Simulation summary

At the LAK on r2SCAN geometries level, an O atom (neighbours Ga at 1.83 Å (which has 5 O), In at 2.08 Å (5 O), In at 2.35 Å (5 O); 3.04 Å from the defect) at an O vacancy (charge +1; the missing O was bonded to 1 In and 2 Ga; nearest metals In at 1.7 Å, Ga at 2.0 Å, Ga at 2.0 Å, Ga at 3.6 Å and Ga at 3.8 Å) in non-crystalline In–Ga–Zn oxide with [In]:[Ga]:[Zn] = 1:2:1 (remark: a learned potential made the glass; this form is never the stable one in HSE06) shows a s-projected atomic spin population (PAW sphere) of 0.007 electrons and a p-orbital spin population in the atom's PAW sphere of 0.045 electrons.
According to transition-state theory on HSE06-D3(BJ)//r2SCAN+rVV10, the reaction O-H* + Si2Cl6 → O-Si(SiCl3)Cl2* + HCl (first ligand exchange; SiCl3 = trichlorosilyl) on amorphous SiO2 with an areal OH density of 4.1 groups/nm² (1.45 nm² supercell) (remark: r2SCAN+rVV10 missed its lab check on barriers; one patch of a glass that a learned potential made) has a log10 of the reaction rate per free site in s⁻¹ from the gas at 1 Torr and 100 °C of -1.0, a log10 of the reaction rate per free site in s⁻¹ from the gas at 1 Torr and 200 °C of -1.0, a log10 of the reaction rate per free site in s⁻¹ from the gas at 1 Torr and 300 °C of -0.9, a log10 of the reaction rate per free site in s⁻¹ from the gas at 1 Torr and 400 °C of -0.8, a log10 of the rate coefficient in s⁻¹ for crossing the barrier out of the adsorbed state at 100 °C of -1.0 and a log10 of the rate coefficient in s⁻¹ for crossing the barrier out of the adsorbed state at 200 °C of 1.6.
At the transition-state theory on HSE06-D3(BJ)//r2SCAN+rVV10 level, the reaction MoF6 → MoF5* + F* (opening one of the surface's Si-N bonds) on a-Si2N2O (NH2: 1.7 nm⁻², OH: 3.4 nm⁻², NH: 3.4 nm⁻²) (1.18 nm² supercell, gas pressure 10 Pa) (remark: r2SCAN+rVV10 missed its lab check on sticking probabilities; a higher saddle may lie on the way; includes a surface proton's move; its edge-sharing tetrahedra may be unusually reactive; one patch of a glass that a learned potential made; the slab has a lower form; with estimated vibrations) shows a log10 of the net rate per site in s⁻¹ at 150 °C, for this reaction in the absence of competing ones of -7.7, a log10 of the net rate per site in s⁻¹ at 250 °C, for this reaction in the absence of competing ones of -6.5, a log10 of the net rate per site in s⁻¹ at 350 °C, for this reaction in the absence of competing ones of -5.7 and a log10 of the net rate per site in s⁻¹ at 450 °C, for this reaction in the absence of competing ones of -5.1.
At the HSE06 hybrid DFT level, a near-interface Si dangling bond with three O neighbours in SiO2 on the polar 4H-SiC surfaces (4.6 Å into the amorphous SiO2 from interface 1, the Si face, (0001), of 4H-SiC against SiO2, total charge 0, reaction: Si-F + H2O → Si-OH + HF) (remark: one path at one site in one model; the bonds that change differ from those named; an end point may not be fully relaxed; not checked against measurements) shows a ΔEIS relative to a lone neutral passivated DB and H2O gas of -0.07 eV, a relative energy of the transition structure (zero: neutral passivated defect alone + gaseous H2O) of 1.51 eV and a final-state energy relative to the isolated neutral passivated site and gas-phase H2O of 0.30 eV.
According to HSE06 hybrid DFT, Pb-doped monoclinic ZrO2 (P21/c) with Pb on 6.25% of cation sites and charge-compensating vacancies on 3.12% of O sites (zero stress, one Zr30Pb2O62 special quasirandom structure (SQS)) (remark: not checked against measurements) has an average ion-clamped dielectric constant ε∞ of 4.63.
According to a collision-limit estimate on r2SCAN-D4//PBE0-D3(BJ), the gas-phase reaction Mo(NH2)4 → Mo(NH2)3 + NH2 (remark: not checked against measurements) has a log10 of an upper bound on the high-pressure rate constant in s⁻¹ at 200 °C of -11.0, a log10 of an upper bound on the high-pressure rate constant in s⁻¹ at 300 °C of -5.7 and a log10 of an upper bound on the high-pressure rate constant in s⁻¹ at 400 °C of -1.9.
At the r2SCAN+rVV10//rev-vdW-DF2 level, the reaction AlH2(Me-amd)* → AlH(Me-amd)* + H* on Ir(111) (Me-amd: N,N'-dimethylacetamidinate) (remark: the same calculation in rev-vdW-DF2 missed its lab check) shows a transition-state energy relative to the gas-phase reactant of -4.67 eV.
At the rev-vdW-DF2 level, Ti(C6H6)(NH3) adsorbed on N/Ti-terminated TiN(100) shows an internal Ti-N bond length of the adsorbate of 2.31 Å.
At the ωB97M(2)//PBE0-D3(BJ) level, the gas-phase reaction TiH(NEtMe)3 → Ti(NEtMe)2 + HNEtMe (remark: not checked against measurements) shows a 298 K reaction enthalpy of 252.4 kJ mol⁻¹.
According to r2SCAN meta-GGA, an unsaturated bond on a Si atom bonded to three N atoms, close to the interface of Si3N4 on the polar faces of GaN (5.1 Å into the amorphous Si3N4 from interface 2, the N face, (000-1), of GaN against Si3N4, total charge 0, reaction: Si-H + H′2 → Si-H′ + HH′) (remark: one path at one site in one model; a route with other bond changes is lower; not checked against measurements) has a relative energy of the transition structure (zero: neutral passivated defect alone + gaseous H2) of 3.15 eV.
At the r2SCAN meta-GGA level, polar orthorhombic (Pca21) Hf0.5Zr0.5O2 with Mg on 6.25% of the cation sites and compensating vacancies on 3.12% of the O sites ((001) film at 0% biaxial strain, one quasi-random Hf15Zr15Mg2O62 cell, single domain, axis 1 the long one and 3 along the polarization as counted from fluorite) (remark: not checked against measurements) shows an elastic constant C11 of 338 GPa, an elastic constant C22 of 382 GPa, an elastic constant C33 of 393 GPa, an elastic constant C23 of 129 GPa, an elastic constant C13 of 101 GPa and an elastic constant C12 of 133 GPa.
According to ωB97X-D3(BJ), gaseous TiF2Cl2⁻ (doublet, anion of: dichlorodifluorotitanium) has a Hirshfeld charge q(Ti) of 0.38 e, a Hirshfeld charge per F atom of -0.32 e, a Hirshfeld charge per Cl atom of -0.37 e, a Hirshfeld atomic spin population of titanium of 0.90, a Hirshfeld spin population ρ_spin of each F of 0.01 and a Hirshfeld spin population ρ_spin of each Cl of 0.04.